DFT results

## ordered InAs$_{0.5}$Sb$_{0.5}$ (space group P3m1), (11$\bar{2}$0) face, 8.9 Å film
PET-OMAD-S (machine-learned potential) results
E$_{surf}$: 0.4 J m⁻²